compound & system & method & remark & log10 proton hopping rate [s⁻¹], lowest-Ea jump to a neighboring O, charge +1, 100 °C & log10 proton hopping rate [s⁻¹], lowest-Ea jump to a neighboring O, charge +1, 250 °C & log10 proton hopping rate [s⁻¹], lowest-Ea jump to a neighboring O, charge +1, 400 °C \\
\hline
H at an interstitial site in a-InGaZnO4 & mean across sites & r2SCAN + transition-state theory & a learned potential made the glass; not checked against measurements & 5.2 & 7.5 & 8.7 \\